formula & system & functional & remark & orders of magnitude by which uptake on W(110) is faster than on SiOCH at 150 °C & orders of magnitude by which uptake on W(110) is faster than on SiOCH at 250 °C & orders of magnitude by which uptake on W(110) is faster than on SiOCH at 350 °C \\
\hline
bare W(110) versus methylated amorphous SiO2 (a model of SiOCH), with 2.8 Si-CH3 and 1.4 OH per nm² & initial uptake of tetrakis(dimethylamido)hafnium after the inhibitor 3-hexyne (100 Pa; a full layer wherever it stays), precursor at 10 Pa & transition-state theory on rev-vdW-DF2//r²SCAN+rVV10 (no better than guessing on published processes) & this method missed its lab check on sticking probabilities; first steps on ideal surfaces, not a film's selectivity; one patch of a glass that a learned potential made; the slab may have a lower form; this approach missed its lab check on selectivity; uptake on SiOCH may be too high; uptake on W(110) is rough & -23.7 & -21.2 & -19.5 \\